{"compound": "tetragonal NaLiSc2Se4", "space_group": "I-4", "method": "DFT-PBEsol", "heat of formation [eV per atom]": -1.36}